DFT results

B3LYP gives LiYPtSi [F-43m] a calculated band gap of 1.84 eV.

optB88-vdW gives ScGa₂AlN₄ [P-4m2] ((110) in-plane biaxial strain of -1%) a calculated band gap of 2.21 eV.

vdW-DF3-opt1 predicts that Cs₂MgPbCl₆ [Fm-3m] has a calculated band gap of 3.74 eV.

r2SCAN+D4 predicts that K₄H₂ClBr [P2/m] ((001) in-plane biaxial strain of -1.5%) has a calculated band gap of 4.17 eV.

HLE16 gives RbSrCaO₆I [R3] (under 2.5 GPa pressure) a calculated band gap of 3.17 eV.

HSE06 hybrid DFT gives K₃ClBr₂ [P-3m1] (under 0.5 GPa pressure) a calculated band gap of 5.80 eV.

DFT (PBEsol) gives SnSi3 [Cmcm] (-2% biaxial strain in the (001) plane) a calculated band gap of 0.00 eV.

HSE06 hybrid DFT gives CdN6 [C2] a calculated band gap of 4.14 eV.